DFT results

At the r2SCAN level, orthorhombic Ca3NiP4 (Immm) shows an average Bader volume per Ca atom of 14.0 Å³, an average Bader volume per Ni atom of 16.1 Å³ and an average Bader volume per P atom of 27.1 Å³.

According to r2SCAN, ErCuAs2 (P4/nmm) has a σ_abs/V for a small spherical nanoparticle in water at λ = 400–700 nm of 16 μm²/μm³ and a σ_abs/V for a small spherical nanoparticle in water at λ = 700–1350 nm of 6.0 μm²/μm³.